Calculated properties

| formula | symmetry | system | method | remark | mean electronic relative permittivity | long-wavelength refractive index (mean over directions) |
|---|---|---|---|---|---|---|
| ScAgSe2 | R3m | +3% uniaxial strain along [0001], other dimensions held | GGA-PBEsol | doubtful | 10.39 | 3.224 |
| Ga2Al2PAs3 | Cm | - | GGA-PBEsol | doubtful | 10.83 | 3.291 |